Computed values

1. strontium lanthanum gallium oxide SrLaGaO$_4$ (space group I4mm), (100) face, 5.8 Å thick film: DFT-PBEsol γ$_{surf}$ 1.2 J/m^2
2. Au-Ag-Zn compound Au$_3$Ag$_7$Zn (space group P3), neutral Au interstitial ($\mathrm{Au_{i}}$), 33-atom supercell, referenced to the pure elements: DFT-PBEsol E$_f$ -0.8 eV
3. Au (space group Im-3m), Co on a lattice site ($\mathrm{Co_{Au}}$), dopant: Co, 1.85%: DFT-r2SCAN total spin moment per cell 2.091 μ_B, maximum local spin moment 2.117 μ_B
4. magnesium lead tin selenide MgPb$_2$SnSe$_4$ (space group C2/m), (010) face, 4.2 Å thick film: WC conduction band minimum below the vacuum level 3.1 eV
5. In (001) (space group P4$_1$32), 6.0 Å thick film: DFT-HSE06 (remark: doubtful) density of states N(E) averaged over approximately E$_F$ ± 0.2 eV 0.367 states/eV per atom
6. lanthanum cobalt carbide LaCoC (space group P2$_1$/c), (001) face, 11.1 Å thick film: DFT-r2SCAN γ$_{surf}$ 1.4 J/m^2
7. praseodymium iron silicide PrFe$_2$Si$_2$ (space group I4/mmm), (101) face, 3.6 Å thick film: DFT-PBEsol work function 4.6 eV
8. Cu2Al (space group Cmcm): DFT-PBEsol ΔH$_f$ -0.2 eV/atom; vs measured: Cu2Al (phase not stated): formation enthalpy = -16.5 kcal/mol, or -0.239 eV/atom (298 K)
9. Sb$_4$S$_3$Te$_3$ (space group P2/m): MACE-MPA-0+D3(BJ) (machine-learned potential) arithmetic mean of the Voigt and Reuss shear moduli 14.30 GPa, Young's modulus (Voigt–Reuss–Hill average) 37.11 GPa, Poisson's ratio ν$_H$ in the Hill approximation 0.297
10. Mg$_3$Y$_3$Hg$_3$Tl$_2$In (space group Imm2): DFT-r2SCAN density of states N(E) averaged over approximately E$_F$ ± 0.4 eV 0.307 states/eV per atom, mixing enthalpy with respect to F-43m MgYHgTl and F-43m MgYHgIn -0.339 meV atom⁻¹
11. Ge$_4$Si$_{11}$C (space group Cm), neutral Si vacancy ($\mathrm{V_{Si}}$) (site 5 of 11), simulation box of 32 atoms: DFT-r2SCAN density of states N(E) averaged over approximately E$_F$ ± 0.4 eV 0.154 states/eV per atom
12. TiCo (space group Pnma), neutral Ti vacancy, 32-atom cell, Co-rich: DFT-r2SCAN E$_f$ 2.7 eV